{"formula": "NiRuGa₂ intermetallic", "sg": "Fm3̄m, No. 225", "xc": "r2SCAN", "density [g/cm³]": 9.73, "cohesive energy [eV/atom]": 4.50, "states at Fermi level [per eV per atom]": 0.44}
{"formula": "lead tantalum sulfide PbTa₂S₃", "sg": "P6̄m2, No. 187", "xc": "r2SCAN+rVV10", "density [g/cm³]": 9.44, "energy above competing phases [meV/atom]": 15, "cohesive energy [eV/atom]": 5.85, "states at Fermi level [per eV per atom]": 0.22}